Calculated properties

compound, space group, case, method, result
ordered Hf1.5Zr1.5Al3C5, P3m1, -, PET-OMAD-S (machine-learned potential), volume 11.9 Å³ per atom
rutile SnO2, P42/mnm, "+2% uniaxial strain along [100], other dimensions held", PBEsol, mean distance to the nearest neighbour 2.080 Å; shortest distance from O to its first shell of neighbours 2.080 Å; longest distance from O to its first shell of neighbours 2.090 Å
TaGe2, I4/mmm, -, PET-OMat-S (machine-learned potential), energy of formation -0.17 eV per atom
Pb2MgMoO6, I4/m, -, MACE-MPA-0 (machine-learned potential), volume 13.1 Å³ per atom